DFT results

PET-MAD-S 1.6 (machine-learned potential) predicts that ordered TaW₀.₈Mo₀.₂ [P4/mmm, No. 123] has an elastic stiffness c44 of 64.28 GPa, a VRH Poisson's ratio of 0.352, a longitudinal sound velocity vl (polycrystalline) of 3.943 km s⁻¹, a transverse acoustic velocity vT in polycrystalline form of 1.886 km s⁻¹ and a Debye temperature ΘD from the average sound velocity of 246.3 K. PBEsol gives Pd3In [Pm-3m] an elastic stiffness c44 of 77.19 GPa, a VRH Poisson's ratio of 0.371, a longitudinal sound velocity vl (polycrystalline) of 4.546 km s⁻¹, a transverse acoustic velocity vT in polycrystalline form of 2.056 km s⁻¹ and a Debye temperature ΘD from the average sound velocity of 275.9 K.